Within optB88-vdW, orthorhombic Nb3CuAu2Zn6 (space group #65) (-2.4% [010] uniaxial strain) is found to have an average DOS within approximately ±0.4 eV of the Fermi level of 0.414 states/eV per atom.

Within BEEF-vdW, orthorhombic Ti3Mn (space group #71) (under an applied pressure of 3 GPa) is found to have a V/N of 14.9 A^3/atom.

rhombohedral Li2CdSnBr6 (space group #146) was studied in r²SCAN, where its V/N equals 27.7 A^3/atom.

Within HSE12, rhombohedral KRhSe2 (space group #160) is found to have a c33 of 85.03 GPa, a c44 of 25.82 GPa, a Poisson's ratio (Voigt–Reuss–Hill average) of 0.271, an isotropic aggregate VP of 4.349 km s⁻¹, a shear sound speed (polycrystalline) of 2.437 km s⁻¹ and an elastic Debye temperature θD of 284.8 K.

Within r²SCAN, rhombohedral Cr3N2 (space group #166) (remark: doubtful) is found to have an E_form of -0.39 eV atom⁻¹.

monoclinic AuAgSe4 (space group #13) was studied in SCAN (remark: doubtful: it includes the strain energy of another functional's geometry), where its E_form equals -0.11 eV atom⁻¹.

Within HSE06, ZrMoSe4 (space group C2/m) is found to have a net spin moment of 0.33 Bohr magnetons per atom.

orthorhombic Rb2P3N3 (space group #69) was studied in r²SCAN, where its E_form equals 0.04 eV atom⁻¹.

Within LDA+SOC, tetragonal KCuC2 (space group #123) is found to have a theoretical direct gap Eg,dir of 1.718 eV.

Within HSE06, MgBeSi2P4 (space group I-4) is found to have a theoretical Eg of 1.99 eV.

TaNbAu10 (space group C2/m) was studied in r²SCAN, where its V/N equals 17.6 A^3/atom.

tetragonal Mg2RuPtCu4 (space group #139) was studied in PBEsol, where its net spin moment equals 0.04 Bohr magnetons per atom.

Within PBEsol, rhombohedral Zn2InGa3O8 (space group #166) is found to have a bulk modulus of 173 GPa.

cubic RhPdCuAl (space group #216) (under an applied pressure of 6 GPa) was studied in r²SCAN, where its wavenumber of the lowest-lying optical phonon at the Brillouin zone centre (negative if imaginary) equals 191.5 1/cm.

TaNiAs (space group P63/mmc) was studied in PBEsol, where its wavenumber of the lowest-lying optical phonon at the Brillouin zone centre (negative if imaginary) equals 76.09 1/cm.

Within OFR2, IrNiIn4 (space group P4/mmm) is found to have an average DOS within approximately ±0.2 eV of the Fermi level of 0.466 states/eV per atom.

monoclinic Cu2CdGeTeSSe2 (space group #8) was studied in PBEsol, where its V/N equals 23.0 A^3/atom.

rhombohedral InFeB2O6 (space group #148) (-2% [11-20] uniaxial strain) was studied in MACE-MPA-0 (machine-learned potential) (remark: not the ground state), where its total energy per atom referenced to zero strain equals 3.125 meV atom⁻¹ and its uniaxial tensile stress (negative in compression) equals -4.969 GPa.

rhombohedral Na2SrPbBr6 (space group #146) was studied in r²SCAN, where its E_form equals -1.86 eV atom⁻¹.

Within HSE06, monoclinic Cd3In3Bi3SeS2 (space group #8) is found to have an E_form of -0.34 eV atom⁻¹.

Within PBEsol, cubic MgGa2Se4 (space group #227) (remark: doubtful) is found to have a static εr of 16.7.

monoclinic Sr2TaNbF14 (space group #6) ((001) biaxial strain, ε = +1.5%) was studied in r2SCANh, where its theoretical direct gap Eg,dir equals 6.542 eV.

cubic Sr2AlAsO6 (space group #225) was studied in r2SCAN+D3(BJ)-ATM, where its V/N equals 10.7 A^3/atom.

Within MACE-MPA-0 (machine-learned potential), cubic ScMnFe4 (space group #216) is found to have a polycrystalline shear modulus in the Voigt-Reuss-Hill approximation of 66.96 GPa, a Hill-averaged Young's modulus of 171.1 GPa, a c11 of 202.4 GPa, a c12 of 91.03 GPa, a c44 of 75.75 GPa and a Poisson's ratio (Voigt–Reuss–Hill average) of 0.278.

Within r2SCAN+D3(BJ), triclinic Sc4LiMg (space group #2) is found to have a V/N of 22.8 A^3/atom.

orthorhombic Ga4NP2Sb (space group #25) was studied in HSE06, where its wavenumber of the lowest-lying optical phonon at the Brillouin zone centre (negative if imaginary) equals 58.25 1/cm.

orthorhombic Ir2AuZn3 (space group #65) was studied in LDA, where its average DOS within approximately ±0.2 eV of the Fermi level equals 0.194 states/eV per atom.

Within HSE06, orthorhombic SrCa2SSe2 (space group #71) is found to have an E_form of -2.24 eV atom⁻¹.

Within r²SCAN, Cu2CdSnTe4 (space group I-42m) (+1.5% uniaxial strain along [100]) is found to have a total energy per atom referenced to zero strain of 0.759 meV atom⁻¹ and a uniaxial tensile stress (negative in compression) of 0.544 GPa.

Within LDA, orthorhombic In3SbSe2 (space group #71) (under an applied pressure of 0.5 GPa) (remark: without LO-TO splitting) is found to have a highest Γ-point phonon frequency of 172 1/cm.

Si4Se5SO2 (space group C2) was studied in r2SCAN+D3(BJ), where its theoretical Eg equals 2.93 eV.

Within r²SCAN, FrPtF6 (space group R-3m) (-1% biaxial strain in the (0001) plane) (remark: without LO-TO splitting) is found to have a highest Γ-point phonon frequency of 631 1/cm.